Computed values

Calculations on Sc$_{2}$Ge$_{2}$Se$_{5}$ (P-3m1, #164) with rVV10 yield an energy of formation of -1.01 eV/atom.
Calculations on GaBNAs (P-6m2, #187) with PBEsol+D3(BJ) (remark: doubtful: it relaxed to a cell whose proportions differ from the given one's by over 8%) yield an energy of formation of 0.26 eV/atom.
Calculations on Li$_{2}$BrCl (Fd-3m, #227) with revPBE+D3(BJ) (remark: doubtful: it includes the strain energy of another functional's geometry) yield an energy of formation of -1.91 eV/atom.
With DFT-LDA, we obtain for Mo$_{3}$VN$_{2}$ (C2/m, #12) an energy of formation of -0.74 eV/atom.
With DFT (PBEsol), we obtain for Sn$_{2}$CSi (P-4m2, #115) an energy of formation of 0.66 eV/atom.
Calculations on Ag$_{4}$C$_{2}$N$_{3}$F$_{3}$ (P-62m, #189) with r2SCAN+D4 (remark: doubtful: it includes the strain energy of another functional's geometry) yield an energy of formation of 0.36 eV/atom.
Calculations on Ba4Zr3TiO12 (P4/mmm) with revTPSS (remark: doubtful: it includes the strain energy of another functional's geometry) yield an energy of formation of -3.30 eV/atom.
Calculations on SnSiO$_{4}$ (Pmn2$_{1}$, #31) with SCAN yield an energy of formation of -2.30 eV/atom.
With DFT (PBE), we obtain for Ga$_{3}$PAsSb (Imm2, #44) an energy of formation of -0.26 eV/atom.
Calculations on Mo4SSeTe6 (P3m1) with DFT-LDA (remark: doubtful: it includes the strain energy of another functional's geometry) yield an energy of formation of -0.36 eV/atom.
Calculations on an atomically thin sheet of FeCl$_{2}$ with PET-OMat-S (machine-learned potential) yield an energy of formation of -0.90 eV/atom.
Calculations on Sn$_{3}$Si$_{2}$GeSe$_{12}$ (P1, #1) with SevenNet-0 (machine-learned potential) yield an energy of formation of -0.30 eV/atom.